the ligand-exchange pathway from ScCl₃ + Zn(C₂H₅)₂ to Sc(C₂H₅)Cl₂ + Zn(C₂H₅)Cl in the gas phase was studied in collision-limit rate theory on ωB97M-V//ωB97X-D3(BJ) (remark: not checked against measurements; no saddle was found, and the real rate may be far lower), where its log10 of an upper limit on the rate constant (cm³ molecule⁻¹ s⁻¹) at 100 °C in the high-pressure limit equals -13.6, its log10 of an upper limit on the rate constant (cm³ molecule⁻¹ s⁻¹) at 200 °C in the high-pressure limit equals -12.6, its log10 of an upper limit on the rate constant (cm³ molecule⁻¹ s⁻¹) at 300 °C in the high-pressure limit equals -11.9 and its log10 of an upper limit on the rate constant (cm³ molecule⁻¹ s⁻¹) at 400 °C in the high-pressure limit equals -11.4.

the gas-phase ligand exchange ScCl3 + Al(CH3)3 → Sc(CH3)Cl2 + Al(CH3)2Cl was studied in collision-limit rate theory on r2SCAN-D4//ωB97X-D3(BJ) (remark: not checked against measurements; no saddle was found, and the real rate may be far lower; the pair may be trapped as a complex), where its log10 of an upper limit on the rate constant (cm³ molecule⁻¹ s⁻¹) at 100 °C in the high-pressure limit equals -14.6, its log10 of an upper limit on the rate constant (cm³ molecule⁻¹ s⁻¹) at 200 °C in the high-pressure limit equals -13.2, its log10 of an upper limit on the rate constant (cm³ molecule⁻¹ s⁻¹) at 300 °C in the high-pressure limit equals -12.2 and its log10 of an upper limit on the rate constant (cm³ molecule⁻¹ s⁻¹) at 400 °C in the high-pressure limit equals -11.6.

Within collision theory for hard spheres 5 Å across, the ligand-exchange pathway from Al(C₂H₅)₃ + Al(CH₃)₃ to Al(C₂H₅)₂(CH₃) + Al(C₂H₅)(CH₃)₂ in the gas phase (remark: not checked against measurements; no saddle was found, and the real rate may be far lower) is found to have a log10 of an upper limit on the rate constant (cm³ molecule⁻¹ s⁻¹) at 100 °C in the high-pressure limit of -9.5, a log10 of an upper limit on the rate constant (cm³ molecule⁻¹ s⁻¹) at 200 °C in the high-pressure limit of -9.5, a log10 of an upper limit on the rate constant (cm³ molecule⁻¹ s⁻¹) at 300 °C in the high-pressure limit of -9.4 and a log10 of an upper limit on the rate constant (cm³ molecule⁻¹ s⁻¹) at 400 °C in the high-pressure limit of -9.4.

Within collision-limit rate theory on PW6B95-D3(BJ)//ωB97X-D3(BJ), the gas-phase oxidative addition of HI to Co(CO)₂(NO) to form CoHI(CO)₂(NO) (remark: the same calculation in ωB97M-V missed its lab check on rates; no saddle was found, and the real rate may be far lower; spin-contaminated; one step's saddle wasn't found in DFT; may be far slower at low pressure; the path may end in a higher isomer of the product) is found to have a log10 of an upper limit on the rate constant (cm³ molecule⁻¹ s⁻¹) at 100 °C in the high-pressure limit of -9.6, a log10 of an upper limit on the rate constant (cm³ molecule⁻¹ s⁻¹) at 200 °C in the high-pressure limit of -9.5, a log10 of an upper limit on the rate constant (cm³ molecule⁻¹ s⁻¹) at 300 °C in the high-pressure limit of -9.6 and a log10 of an upper limit on the rate constant (cm³ molecule⁻¹ s⁻¹) at 400 °C in the high-pressure limit of -9.9.

the ligand-exchange pathway from TiF₄ + BH₃ to TiHF₃ + BH₂F in the gas phase was studied in collision-limit rate theory on PBE0-D3(BJ)//ωB97X-D3(BJ) (remark: not checked against measurements; no saddle was found, and the real rate may be far lower), where its log10 of an upper limit on the rate constant (cm³ molecule⁻¹ s⁻¹) at 100 °C in the high-pressure limit equals -14.6, its log10 of an upper limit on the rate constant (cm³ molecule⁻¹ s⁻¹) at 200 °C in the high-pressure limit equals -13.1, its log10 of an upper limit on the rate constant (cm³ molecule⁻¹ s⁻¹) at 300 °C in the high-pressure limit equals -12.2 and its log10 of an upper limit on the rate constant (cm³ molecule⁻¹ s⁻¹) at 400 °C in the high-pressure limit equals -11.5.

the gas-phase ligand exchange Al(CH3CH(CH3)O)(CH3)2 + SiH3N(CH3)2 → Al(N(CH3)2)(CH3)2 + SiH3OCH(CH3)2 was studied in collision-limit rate theory on CCSD(T)//ωB97X-D3(BJ) (remark: not checked against measurements; no saddle was found, and the real rate may be far lower), where its log10 of an upper limit on the rate constant (cm³ molecule⁻¹ s⁻¹) at 100 °C in the high-pressure limit equals -10.9, its log10 of an upper limit on the rate constant (cm³ molecule⁻¹ s⁻¹) at 200 °C in the high-pressure limit equals -10.7, its log10 of an upper limit on the rate constant (cm³ molecule⁻¹ s⁻¹) at 300 °C in the high-pressure limit equals -10.6 and its log10 of an upper limit on the rate constant (cm³ molecule⁻¹ s⁻¹) at 400 °C in the high-pressure limit equals -10.4.

the gas-phase protolysis RhCl3 + HI → RhCl2I + HCl was studied in collision theory for hard spheres 5 Å across (remark: not checked against measurements; no saddle was found, and the real rate may be far lower; needs a change of spin, so may be far slower), where its upper-bound log10 k_inf (triplet pathway, T = 100 °C, k_inf in cm3 molecule-1 s-1) equals -9.6, its upper-bound log10 k_inf (triplet pathway, T = 200 °C, k_inf in cm3 molecule-1 s-1) equals -9.6, its upper-bound log10 k_inf (triplet pathway, T = 300 °C, k_inf in cm3 molecule-1 s-1) equals -9.5 and its upper-bound log10 k_inf (triplet pathway, T = 400 °C, k_inf in cm3 molecule-1 s-1) equals -9.5.

the gas-phase protolysis Rh(C2H4)2(acac) + CH3OH → Rh(C2H4)2(CH3O) + Hacac (Hacac: acetylacetone (enol), acac: acetylacetonate) was studied in collision-limit rate theory on PW6B95-D3(BJ)//ωB97X-D3(BJ) (remark: the same calculation in ωB97M-V missed its lab check on rates; no saddle was found, and the real rate may be far lower), where its log10 of an upper limit on the rate constant (cm³ molecule⁻¹ s⁻¹) at 100 °C in the high-pressure limit equals -25.7, its log10 of an upper limit on the rate constant (cm³ molecule⁻¹ s⁻¹) at 200 °C in the high-pressure limit equals -21.9, its log10 of an upper limit on the rate constant (cm³ molecule⁻¹ s⁻¹) at 300 °C in the high-pressure limit equals -19.3 and its log10 of an upper limit on the rate constant (cm³ molecule⁻¹ s⁻¹) at 400 °C in the high-pressure limit equals -17.5.

the gas-phase oxidative addition MoHCp(CO)2 + SiH4 → MoH2(SiH3)Cp(CO)2 was studied in collision theory for hard spheres 5 Å across (remark: not checked against measurements; no saddle was found, and the real rate may be far lower; may be far slower at low pressure), where its log10 of an upper limit on the rate constant (cm³ molecule⁻¹ s⁻¹) at 100 °C in the high-pressure limit equals -9.4, its log10 of an upper limit on the rate constant (cm³ molecule⁻¹ s⁻¹) at 200 °C in the high-pressure limit equals -9.3, its log10 of an upper limit on the rate constant (cm³ molecule⁻¹ s⁻¹) at 300 °C in the high-pressure limit equals -9.3 and its log10 of an upper limit on the rate constant (cm³ molecule⁻¹ s⁻¹) at 400 °C in the high-pressure limit equals -9.3.

Within collision-limit rate theory on PW6B95-D3(BJ)//ωB97X-D3(BJ), the gas-phase protolysis Rh(acac)(cod) + CH3OH → Rh(CH3O)(cod) + Hacac (Hacac: acetylacetone (enol), acac: acetylacetonate, cod: 1,5-cyclooctadiene) (remark: the same calculation in ωB97M-V missed its lab check on rates; no saddle was found, and the real rate may be far lower) is found to have a log10 of an upper limit on the rate constant (cm³ molecule⁻¹ s⁻¹) at 100 °C in the high-pressure limit of -26.1, a log10 of an upper limit on the rate constant (cm³ molecule⁻¹ s⁻¹) at 200 °C in the high-pressure limit of -22.3, a log10 of an upper limit on the rate constant (cm³ molecule⁻¹ s⁻¹) at 300 °C in the high-pressure limit of -19.7 and a log10 of an upper limit on the rate constant (cm³ molecule⁻¹ s⁻¹) at 400 °C in the high-pressure limit of -17.9.

Within collision theory for hard spheres 5 Å across, the gas-phase oxidative addition of HI to Ru(C₆H₆) to form RuH(C₆H₆)I (remark: not checked against measurements; no saddle was found, and the real rate may be far lower; needs a change of spin, so may be far slower; may be far slower at low pressure) is found to have a singlet-channel upper bound on log₁₀[k∞(100 °C)/(cm³ molecule⁻¹ s⁻¹)] of -9.6, a singlet-channel upper bound on log₁₀[k∞(200 °C)/(cm³ molecule⁻¹ s⁻¹)] of -9.5, a singlet-channel upper bound on log₁₀[k∞(300 °C)/(cm³ molecule⁻¹ s⁻¹)] of -9.5 and a singlet-channel upper bound on log₁₀[k∞(400 °C)/(cm³ molecule⁻¹ s⁻¹)] of -9.5.

the gas-phase ligand exchange WOCl4 + BH3 → WH(O)Cl3 + BH2Cl was studied in collision theory for hard spheres 5 Å across (remark: not checked against measurements; no saddle was found, and the real rate may be far lower), where its log10 of an upper limit on the rate constant (cm³ molecule⁻¹ s⁻¹) at 100 °C in the high-pressure limit equals -9.2, its log10 of an upper limit on the rate constant (cm³ molecule⁻¹ s⁻¹) at 200 °C in the high-pressure limit equals -9.2, its log10 of an upper limit on the rate constant (cm³ molecule⁻¹ s⁻¹) at 300 °C in the high-pressure limit equals -9.1 and its log10 of an upper limit on the rate constant (cm³ molecule⁻¹ s⁻¹) at 400 °C in the high-pressure limit equals -9.1.

Within collision theory for hard spheres 5 Å across, the gas-phase ligand exchange MoCl4 + Al(N(CH3)2)3 → Mo(N(CH3)2)Cl3 + Al(N(CH3)2)2Cl (remark: not checked against measurements; no saddle was found, and the real rate may be far lower; the pair may be trapped as a complex) is found to have a log10 of an upper limit on the rate constant (cm³ molecule⁻¹ s⁻¹) at 100 °C in the high-pressure limit of -9.6, a log10 of an upper limit on the rate constant (cm³ molecule⁻¹ s⁻¹) at 200 °C in the high-pressure limit of -9.6, a log10 of an upper limit on the rate constant (cm³ molecule⁻¹ s⁻¹) at 300 °C in the high-pressure limit of -9.6 and a log10 of an upper limit on the rate constant (cm³ molecule⁻¹ s⁻¹) at 400 °C in the high-pressure limit of -9.5.

vapor-phase SiH₂ insertion into a bond of SiH₂Cl₂ producing SiH₃SiHCl₂ was studied in collision theory for hard spheres 5 Å across (remark: not checked against measurements; no saddle was found, and the real rate may be far lower; may be far slower at low pressure; a second search found a slower path, over a saddle), where its log10 of an upper limit on the rate constant (cm³ molecule⁻¹ s⁻¹) at 100 °C in the high-pressure limit equals -9.3, its log10 of an upper limit on the rate constant (cm³ molecule⁻¹ s⁻¹) at 200 °C in the high-pressure limit equals -9.3, its log10 of an upper limit on the rate constant (cm³ molecule⁻¹ s⁻¹) at 300 °C in the high-pressure limit equals -9.2 and its log10 of an upper limit on the rate constant (cm³ molecule⁻¹ s⁻¹) at 400 °C in the high-pressure limit equals -9.2.

the ligand-exchange pathway from YCl₃ + BH₃ to YHCl₂ + BH₂Cl in the gas phase was studied in collision-limit rate theory on PW6B95-D3(BJ)//ωB97X-D3(BJ) (remark: not checked against measurements; no saddle was found, and the real rate may be far lower; the pair may be trapped as a complex), where its log10 of an upper limit on the rate constant (cm³ molecule⁻¹ s⁻¹) at 100 °C in the high-pressure limit equals -26.4, its log10 of an upper limit on the rate constant (cm³ molecule⁻¹ s⁻¹) at 200 °C in the high-pressure limit equals -22.4, its log10 of an upper limit on the rate constant (cm³ molecule⁻¹ s⁻¹) at 300 °C in the high-pressure limit equals -19.8 and its log10 of an upper limit on the rate constant (cm³ molecule⁻¹ s⁻¹) at 400 °C in the high-pressure limit equals -17.9.

Within collision-limit rate theory on ωB97M-V//ωB97X-D3(BJ), the gas-phase protolysis Co(tmeda)Cl2 + HCOOH → Co(tmeda)(HCOO)Cl + HCl (tmeda: tetramethylethylenediamine) (remark: this method missed its lab check on rates; no saddle was found, and the real rate may be far lower; a second search found a slower path, over a saddle) is found to have a log10 of an upper limit on the rate constant (cm³ molecule⁻¹ s⁻¹) at 100 °C in the high-pressure limit of -14.7, a log10 of an upper limit on the rate constant (cm³ molecule⁻¹ s⁻¹) at 200 °C in the high-pressure limit of -13.8, a log10 of an upper limit on the rate constant (cm³ molecule⁻¹ s⁻¹) at 300 °C in the high-pressure limit of -13.2 and a log10 of an upper limit on the rate constant (cm³ molecule⁻¹ s⁻¹) at 400 °C in the high-pressure limit of -12.8.

the gas-phase protolysis Al(CH3CH(CH3)O)(CH3)2 + HCOOH → Al(HCOO)(CH3)2 + CH3CH(CH3)OH was studied in collision theory for hard spheres 5 Å across (remark: not checked against measurements; no saddle was found, and the real rate may be far lower), where its log10 of an upper limit on the rate constant (cm³ molecule⁻¹ s⁻¹) at 100 °C in the high-pressure limit equals -9.4, its log10 of an upper limit on the rate constant (cm³ molecule⁻¹ s⁻¹) at 200 °C in the high-pressure limit equals -9.4, its log10 of an upper limit on the rate constant (cm³ molecule⁻¹ s⁻¹) at 300 °C in the high-pressure limit equals -9.3 and its log10 of an upper limit on the rate constant (cm³ molecule⁻¹ s⁻¹) at 400 °C in the high-pressure limit equals -9.3.

the gas-phase protolysis Ni(acac)2 + N2H4 → Ni(NH2NH)(acac) + Hacac (Hacac: acetylacetone (enol), acac: acetylacetonate) was studied in collision-limit rate theory on r2SCAN-D4//ωB97X-D3(BJ) (ωB97X-V for some structures) (remark: the same calculation in ωB97M-V missed its lab check on rates; no saddle was found, and the real rate may be far lower; a ground state's spin is unsure; needs a change of spin, so may be far slower), where its upper-bound log10 k_inf (triplet pathway, T = 100 °C, k_inf in cm3 molecule-1 s-1) equals -15.7, its upper-bound log10 k_inf (triplet pathway, T = 200 °C, k_inf in cm3 molecule-1 s-1) equals -14.3, its upper-bound log10 k_inf (triplet pathway, T = 300 °C, k_inf in cm3 molecule-1 s-1) equals -13.4 and its upper-bound log10 k_inf (triplet pathway, T = 400 °C, k_inf in cm3 molecule-1 s-1) equals -12.7.

Within collision-limit rate theory on CCSD(T)//ωB97X-D3(BJ), the ligand-exchange pathway from Al(CH₃)₂Cl + AlH(CH₃)₂ to AlH(CH₃)Cl + Al(CH₃)₃ in the gas phase (remark: not checked against measurements; no saddle was found, and the real rate may be far lower; the pair may be trapped as a complex) is found to have a log10 of an upper limit on the rate constant (cm³ molecule⁻¹ s⁻¹) at 100 °C in the high-pressure limit of -10.4, a log10 of an upper limit on the rate constant (cm³ molecule⁻¹ s⁻¹) at 200 °C in the high-pressure limit of -10.2, a log10 of an upper limit on the rate constant (cm³ molecule⁻¹ s⁻¹) at 300 °C in the high-pressure limit of -10.1 and a log10 of an upper limit on the rate constant (cm³ molecule⁻¹ s⁻¹) at 400 °C in the high-pressure limit of -10.0.

the vapor-phase conversion of AlCl₃ to Al((CH₃)₃CNH)Cl₂ by protonolysis with (CH₃)₃CNH₂ (byproduct HCl) was studied in collision-limit rate theory on ωB97M-V//ωB97X-D3(BJ) (remark: this method missed its lab check on rates; no saddle was found, and the real rate may be far lower; the pair may be trapped as a complex), where its log10 of an upper limit on the rate constant (cm³ molecule⁻¹ s⁻¹) at 100 °C in the high-pressure limit equals -17.8, its log10 of an upper limit on the rate constant (cm³ molecule⁻¹ s⁻¹) at 200 °C in the high-pressure limit equals -16.3, its log10 of an upper limit on the rate constant (cm³ molecule⁻¹ s⁻¹) at 300 °C in the high-pressure limit equals -15.3 and its log10 of an upper limit on the rate constant (cm³ molecule⁻¹ s⁻¹) at 400 °C in the high-pressure limit equals -14.6.

the ligand-exchange pathway from MoO₂Br₂ + BH₃ to MoH(O)₂Br + BH₂Br in the gas phase was studied in collision-limit rate theory on r2SCAN-D4//ωB97X-D3(BJ) (remark: not checked against measurements; no saddle was found, and the real rate may be far lower), where its log10 of an upper limit on the rate constant (cm³ molecule⁻¹ s⁻¹) at 100 °C in the high-pressure limit equals -15.5, its log10 of an upper limit on the rate constant (cm³ molecule⁻¹ s⁻¹) at 200 °C in the high-pressure limit equals -13.9, its log10 of an upper limit on the rate constant (cm³ molecule⁻¹ s⁻¹) at 300 °C in the high-pressure limit equals -12.8 and its log10 of an upper limit on the rate constant (cm³ molecule⁻¹ s⁻¹) at 400 °C in the high-pressure limit equals -12.1.

Within collision theory for hard spheres 5 Å across, the gas-phase reaction MoCl5 + SiH3OSiOSiH3 → Mo(SiCl(OSiH3)2)Cl4 (second reactant: a molecular model of a twofold Si, which is a silylene; surface modeled: silica) (remark: not checked against measurements; no saddle was found, and the real rate may be far lower) is found to have a log10 of an upper limit on the rate constant (cm³ molecule⁻¹ s⁻¹) at 100 °C in the high-pressure limit of -9.6, a log10 of an upper limit on the rate constant (cm³ molecule⁻¹ s⁻¹) at 200 °C in the high-pressure limit of -9.6, a log10 of an upper limit on the rate constant (cm³ molecule⁻¹ s⁻¹) at 300 °C in the high-pressure limit of -9.5 and a log10 of an upper limit on the rate constant (cm³ molecule⁻¹ s⁻¹) at 400 °C in the high-pressure limit of -9.5.

Within collision-limit rate theory on CCSD(T)//ωB97X-D3(BJ), the ligand-exchange pathway from TiF₄ + AlI₃ to TiF₃I + AlFI₂ in the gas phase (remark: not checked against measurements; no saddle was found, and the real rate may be far lower) is found to have a log10 of an upper limit on the rate constant (cm³ molecule⁻¹ s⁻¹) at 100 °C in the high-pressure limit of -9.7, a log10 of an upper limit on the rate constant (cm³ molecule⁻¹ s⁻¹) at 200 °C in the high-pressure limit of -9.6, a log10 of an upper limit on the rate constant (cm³ molecule⁻¹ s⁻¹) at 300 °C in the high-pressure limit of -9.6 and a log10 of an upper limit on the rate constant (cm³ molecule⁻¹ s⁻¹) at 400 °C in the high-pressure limit of -9.5.

the gas-phase insertion CoCl2 + SiH2 → Co(SiH2Cl)Cl was studied in collision theory for hard spheres 5 Å across (remark: not checked against measurements; no saddle was found, and the real rate may be far lower; may be far slower at low pressure), where its log10 of an upper limit on the rate constant (cm³ molecule⁻¹ s⁻¹) at 100 °C in the high-pressure limit equals -9.4, its log10 of an upper limit on the rate constant (cm³ molecule⁻¹ s⁻¹) at 200 °C in the high-pressure limit equals -9.3, its log10 of an upper limit on the rate constant (cm³ molecule⁻¹ s⁻¹) at 300 °C in the high-pressure limit equals -9.3 and its log10 of an upper limit on the rate constant (cm³ molecule⁻¹ s⁻¹) at 400 °C in the high-pressure limit equals -9.2.